Simulation summary

[HSE] tetragonal Nb8 Ru1 in No. 139, (101) surface plane, 12.3 Å thick (remark: doubtful: it includes the strain energy of another functional's geometry): surface energy = 2.66 J m⁻²
[SevenNet-0 (machine-learned potential)] rhombohedral Hf2 S3 in No. 148, (11-20) surface plane, 9.1 Å thick: surface energy = 0.65 J m⁻²
[HSE] orthorhombic Al1 Ca1 Pt1 in No. 57, (010) surface plane, 11.3 Å thick (remark: doubtful: it includes the strain energy of another functional's geometry): surface energy = 1.35 J m⁻²
[GGA-PBEsol] rhombohedral C1 Nb2 Sb1 in No. 166, (11-20) surface plane, 11.4 Å thick: surface energy = 2.13 J m⁻²
[r²SCAN] LaAgGa2Al in I-4m2, (100) surface, 8.5 Å film: surface energy = 1.26 J m⁻²
[GGA-PBEsol] Mg2Ir2Si in P4/mbm, (100) surface, 9.1 Å film: surface energy = 1.99 J m⁻²
[HSE] orthorhombic Cu1 Te1 Y2 in No. 63, (110) surface plane, 7.9 Å thick (remark: doubtful: it includes the strain energy of another functional's geometry): surface energy = 1.06 J m⁻²
[HSE] rhombohedral Bi1 La2 Te1 in No. 166, (11-20) surface plane, 4.6 Å thick (remark: doubtful: it includes the strain energy of another functional's geometry): surface energy = 0.75 J m⁻²